Simulation summary

With HSEsol, we obtain for the (100) surface of Co3Pt (I4/mmm) (7.2 Å film) (remark: doubtful: the cells may be in different spin or electronic states, so their differences needn't come from the stated change) a net magnetization of 1.62 Bohr magnetons per atom.

Calculations on Ga6HfIr2Zr3 (R3m, No. 160) with r2SCAN yield a density of states within about 0.4 eV of the Fermi energy of 0.574 states/eV per atom and a mixing energy relative to Hf2IrGa3 and Zr2IrGa3 in the R-3m structure of 0.641 meV/atom.

With HSE06, we obtain for a neutral O vacancy (V_O) (site 1 of 4) in AuNaO8S2 (P21/c, No. 14) (simulation box of 48 atoms) a calculated largest spacing between adjacent energy levels near the Fermi level of 2.936 eV and a calculated HOMO-LUMO gap of 2.936 eV.

With HSE06, we obtain for an Al atom occupying a Cu lattice site (Al_Cu) in Ba2CuO4Zn (P4/mmm, No. 123) (1 in every 4 substituted) an energy of substitution of -5.03 eV.

With r2SCAN, we obtain for MnPd3S4 (P42/m, No. 84) a density of states within about 0.4 eV of the Fermi energy of 0.320 states/eV per atom, a spin polarization ratio near the Fermi energy of 32.33 % and a maximum local spin moment of 4.213 μ_B.

With r2SCAN, we obtain for the (110) surface of Ti2Rh (I4/mmm) (8.6 Å film) a work function of 4.22 eV.

Calculations on the (101) surface of InGaTe2 (I4/mcm) (13.0 Å film) with HSE06 (remark: doubtful: it includes the strain energy of another functional's geometry) yield a surface formation energy of 0.32 J/m².

Calculations on an isolated sheet of MnMoO6Te (P21212, No. 18) (layer count 2) with r²SCAN+rVV10 (remark: not the ground state) yield an IP of 6.39 eV.

With MS-B86bl, we obtain for MgTaN2 (I41/amd) (remark: doubtful: it includes the strain energy of another functional's geometry) an enthalpy of formation of -0.96 eV/atom.

With vdW-DF, we obtain for GaNiSc2 (P4/mmm, No. 123) a density of states within about 0.4 eV of the Fermi energy of 0.658 states/eV per atom.

Calculations on Fe2GeO5 (Cmcm, No. 63) with PBEsol yield an enthalpy of formation of -1.33 eV/atom.

Calculations on the (1 1 0) surface plane of zinc-blende BePo (F-43m, No. 216) (film thickness 10.3 Å) with HSE06 yield a calculated bandgap of 1.84 eV.

Calculations on a Cl atom occupying a S lattice site (Cl_S) (4-fold site) in Ba2Cu3S6V (C2/c, No. 15) (1 in every 12 substituted) with mTASK yield a total spin magnetic moment of the cell of 1 μ_B and a maximum local spin moment of 1.543 μ_B.

Calculations on the (11-20) surface plane of CeO6Ti2 (P-31m, No. 162) (film thickness 10.1 Å) with HSE06 yield an electron affinity of 4.39 eV.

Calculations on a neutral Hf-on-Ir antisite in Ca2HfIr3 (P63/mmc) (36-atom cell, from the pure elements) with HSE06 (remark: doubtful: it includes the strain energy of another functional's geometry) yield a formation energy of 1.82 eV.

Calculations on a Re atom occupying a Ti lattice site (Re_Ti) in cubic Laves phase Co2Ti (dopant: Re, 25%) with PBEsol yield a cell length a of 6.541 angstrom, a mean distance between the dopant and its 16 nearest neighbours of 2.726 angstrom and a lattice volume change on a per-atom basis of -0.553 %.